Calculated properties

Calculations on a Si atom (in C6H15O3Si; bonded to 3 O, and to N of the surface) of the adsorbed product of the step N-H* + Si(OEt)4 → N-Si(OEt)3* + EtOH on β-Si3N4(0001) termination carrying 6.0 NH2 + 6.0 NH per nm² (coverage 0.67 per nm²) with r2SCAN on r2SCAN+rVV10 geometries (remark: the product may have lower forms) yield a ground-state partial charge on Si from Bader analysis of 3.17 e, a QTAIM charge of Si in the presence of the core hole, including the hole's charge of 3.33 e and a change in adsorbate Bader electron population from the ground state to the core-hole state (overestimates electron transfer) of 0.31.
With DFT-PBEsol, we obtain for perovskite CaTiO3 with 1 Y_Ti and 1 Nb_Ti substitutions in 8 formula units (lowest arrangement found, stress-free, space group P1, pseudocubic axes a ≤ b ≤ c) (remark: not checked against measurements) an a-axis lattice constant of 3.854 angstrom, a unit-cell edge length b of 3.860 angstrom, a lattice parameter c of 3.880 angstrom, a unit-cell volume per formula unit (V/Z) of 57.71 Å3, a ⟨B–X–B⟩ angle (B = octahedral cation, X = bridging anion) of 150.3 deg and a maximum deviation of the cell angles from 90° of 1.5 deg.
With ωB97X-D3(BJ), we obtain for the gas-phase reaction HCl + cyclo[OSiH2OSiH2] → HOSiH2OSiH2Cl (second reactant: a molecular model of a siloxane ring of two Si; surface modeled: silica) a separation in the product of the hydrogen and chlorine atoms whose bond was cleaved of 2.95 angstrom, a Mayer bond order of the broken H-Cl bond in the product of 0.00, a product H-O bond length (bond formed by the reaction) of 0.96 angstrom, a Mayer's bond order for the new hydrogen-oxygen bond in the reaction product of 0.93, a product Si-Cl bond length (bond formed by the reaction) of 2.07 angstrom and a Mayer's bond order for the new silicon-chlorine bond in the reaction product of 1.09.
With DFT-PBEsol, we obtain for the Ruddlesden-Popper phase Sr2TiO4 with 2 K-for-Sr and 2 Ta-for-Ti substitutions per 4 formula units (lowest arrangement found, stress-free, space group Cm, the ideal Ruddlesden-Popper cell's axes a ≤ b, single domain at 0 K and fixed strain) (remark: the same calculation in r2SCAN+rVV10 missed its lab check; a very soft mode makes the permittivity uncertain along one axis; functionals disagree on whether it's polar; the cell is polar, so this may be a frozen ferroelectric's response; its symmetry isn't settled) a mean static dielectric constant ε_0 of 209, a static ε_r (E ∥ a) of 306, a static dielectric constant along b of 306 and a static dielectric tensor component ε_cc of 14.5.
With r2SCAN+rVV10, we obtain for Ru (single atom) / free-standing pristine 1L 1H-WS2 (remark: not checked against measurements; assumes that the spin changes freely) a permeation barrier across the sheet, referenced to the landing site of 4.10 eV.
With scalar-relativistic PBE0, we obtain for an isolated pair of neutral Ne and Pd atoms (lowest electronic state found, relative to the separate atoms) (remark: not checked against measurements) an interatomic potential energy U(r) at r = 0.5 Å of 907.9 eV, an interatomic potential energy U(r) at r = 0.6 Å of 501.4 eV, an interatomic potential energy U(r) at r = 0.7 Å of 293.9 eV, an interatomic potential energy U(r) at r = 0.8 Å of 180.6 eV, an interatomic potential energy U(r) at r = 0.9 Å of 113.9 eV and an interatomic potential energy U(r) at r = 1 Å of 72.30 eV.
Calculations on the second transition state in the aqueous cleavage of the Si-N bond of Si(NHSiH3)(OH)2-NHSiH3 (a cluster model of silicon nitride) by water (3 further explicit waters, in pure water, associative path; at this point: H transfer) with B3LYP-D4/C-PCM yield a r(Si–N_leaving) of 1.807 angstrom and an imaginary frequency (absolute value) of 220 1/cm.
Calculations on a Zn atom (bonded to 5 O; to 4 O without the defect; 3.45 Å from the defect) at an O vacancy holding one H (charge -1; as H on metal; the missing O was bonded to 3 In and 1 Zn; nearest metals In at 1.7 Å, In at 2.3 Å, In at 2.5 Å, In at 2.5 Å and Zn at 3.5 Å) in amorphous In-Zn mixed oxide with a molar In-to-Zn ratio of 1:1 with DFT (r2SCAN) (remark: such values missed their lab check; a learned potential made the glass; it may ionize in a larger cell; metals trap two of the electrons, and in HSE06 such forms are almost never as stable as charge +1) yield a ⁶⁷Zn quadrupolar coupling constant C_Q of -8.5 MHz and an asymmetry parameter of the nuclear quadrupole interaction of 0.68.
Calculations on (2,4-dimethylpentadienyl)(ethylcyclopentadienyl)ruthenium adsorbed on a full inhibitor layer of (dimethylamino)trimethylsilane (bound by SiMe3(NMe2) → SiC5H14N* + ½ H2; 1.9 per nm²), less one molecule per cell, on clean ruthenium (0001) surface (1.57 nm² cell) with transition-state theory on optB88-vdW//r2SCAN+rVV10 (remark: not checked against measurements; with estimated vibrations) yield an Arrhenius activation energy for molecular desorption (250 °C) of 1.21 eV, a decadic logarithm of the molecular desorption rate constant in s⁻¹ at 150 °C of 4.5, a decadic logarithm of the molecular desorption rate constant in s⁻¹ at 250 °C of 7.3 and a decadic logarithm of the molecular desorption rate constant in s⁻¹ at 350 °C of 9.1.
With a collision-limit estimate on PBE0-D3(BJ), we obtain for the gas-phase reaction [AlH2(OMe)]2 → 2 AlH2(OMe) (remark: not checked against measurements) a log₁₀ of the upper-bound high-pressure-limit rate coefficient in s⁻¹ at 200 °C of -7.1, a log₁₀ of the upper-bound high-pressure-limit rate coefficient in s⁻¹ at 300 °C of -2.4 and a log₁₀ of the upper-bound high-pressure-limit rate coefficient in s⁻¹ at 400 °C of 0.8.
Calculations on polar orthorhombic (Pca21) Hf0.5Zr0.5O2 with Si on 9.38% of the cation sites (stress-free, one quasi-random Zr15Hf14Si3O64 cell) with DFT (LDA) yield an average low-frequency dielectric constant at constant strain of 25.6, an ε_11^S (static, a = long axis) of 20.6, a low-frequency dielectric constant along [010], clamped cell of 26.9 and a polar-axis (c) static dielectric constant, strain-clamped of 29.2.
Calculations on oP10-chromium tetraboride (r2SCAN structure, axes c < a < b) with HSE06 + Boltzmann transport with a constant relaxation time (remark: the same calculation in r2SCAN missed its lab check on Hall coefficients for a constant mean free path; so anisotropic that a polycrystal's value can lie far from the mean) yield a low-field Hall coefficient R_0 for H ∥ a at T = 295 K of -14.7 ×10⁻¹⁰ m³/C, an ordinary Hall effect (OHE) coefficient in a weak b-axis magnetic field at 295 K (negative for electrons) of -104 ×10⁻¹⁰ m³/C, a low-field ordinary Hall coeff. (295 K, B ∥ c, n-type negative) of 20.0 ×10⁻¹⁰ m³/C and a direction-averaged initial slope dρ_H/dB of the ordinary Hall resistivity at 295 K (negative if electron-like) of -33.0 ×10⁻¹⁰ m³/C.
Calculations on a shorted capacitor of wurtzite AlN (0001) between Ni-ended NiSi2(001) electrodes (8 cation planes thick, fluorite-type NiSi2 strained to fit the film, abrupt single-domain model, at the interface that the polarization points toward) with r2SCAN+rVV10 (remark: not checked against measurements; an electrode reconstructed) yield a number of contacts per unit area between film N and electrode Ni atoms of 4.0 per nm², a shortest N(film)–Ni(electrode) distance of 2.20 angstrom, a ⟨d⟩ of N(film)–Ni(electrode) contacts of 2.23 angstrom, a number of contacts per unit area between film Al and electrode Ni atoms of 20.0 per nm², a shortest Al(film)–Ni(electrode) distance of 2.34 angstrom and a ⟨d⟩ of Al(film)–Ni(electrode) contacts of 2.55 angstrom.
With HSE06 on r2SCAN+rVV10 geometries, we obtain for zinc blende Al0.67Sc0.33N with O on 6.25% of the anion sites and compensating vacancies on 2.08% of the cation sites (stress-free, one quasi-random Al31Sc16N45O3 cell) (remark: not checked against measurements) a valence band offset relative to the wurtzite phase (anion-aligned) of 0.61 eV and a CBO with respect to the wurtzite phase (anion-aligned, positive if higher than in wurtzite) of -0.71 eV.
With DFT (r2SCAN), we obtain for an O atom (bonded to 2 Ga and 1 Zn; 2.77 Å from the defect) at interstitial H (charge -1; as a hydroxyl; nearest metals Zn at 2.5 Å, Ga at 2.6 Å, In at 2.7 Å, Zn at 2.8 Å and Ga at 3.0 Å) in amorphous InGaZnO4 of low density (5.53 g/cm³) (remark: such values missed their lab check; a learned potential made the glass; the structure isn't a minimum in HSE06; metals trap two of the electrons, and in HSE06 such forms are almost never as stable as charge +1; includes a lasting rearrangement of the glass) a ¹⁷O NMR quadrupolar coupling parameter C_Q of 5.05 MHz and an asymmetry parameter of the nuclear quadrupole interaction of 0.69.
With r2SCAN on r2SCAN+rVV10 geometries, we obtain for the reaction Si-CH3 + CH3OH → Si-OCH3 + CH4 of one molecule with one Si-CH3 bond in organosilicate glass (SiCOH) with two methyl groups to three Si (modelled as Si27C18O45H54) (at one 1.84 Å bond picked for a low transition state and for a low product, with the attacked Si bonded to 3 O and 1 C, and the leaving C to 3 H and 1 Si at angles of 109°, 112° and 112° to the bond) (remark: barely checked against measurements; the glass is a bond-switching model; probably about 0.2 eV too low, to judge by coupled cluster on molecules) an E_TS (vs. free gas + empty glass) of 1.70 eV and an energy barrier relative to the most stable pre-reaction complex at the bond of 2.00 eV.